{"formula": "MoN₂Na₄S₂", "sg": "P1̄, triclinic", "xc": "GAM", "remark": "doubtful: it includes the strain energy of another functional's geometry", "formation enthalpy [eV/atom]": -0.51}
{"formula": "AgF₈La₂", "sg": "C2/m, monoclinic", "xc": "r²SCAN", "formation enthalpy [eV/atom]": -3.50}
{"formula": "MoVSe2Te2", "sg": "Pm", "case": "sheet, 1 layer", "xc": "rVV10", "formation enthalpy [eV/atom]": -0.26}
{"formula": "Ag₈Au₂Bi₃SbSn₂", "sg": "Fmm2, orthorhombic", "xc": "GGA-PBEsol", "formation enthalpy [eV/atom]": 0.06}
{"formula": "Ga₆S₂SeTe₃", "sg": "Cm, monoclinic", "case": "isolated sheet, thickness 1 layer", "xc": "r2SCAN+D3(BJ)", "formation enthalpy [eV/atom]": -0.50}
{"formula": "Zr4As3N", "sg": "Pm-3m", "xc": "GGA-PBEsol", "formation enthalpy [eV/atom]": -0.97}
{"formula": "As₂BIn₂P", "sg": "Imm2, orthorhombic", "xc": "GGA-PBEsol", "formation enthalpy [eV/atom]": 0.12}
{"formula": "Pt5Cu3", "sg": "R-3m", "xc": "GGA-PBEsol", "formation enthalpy [eV/atom]": -0.14}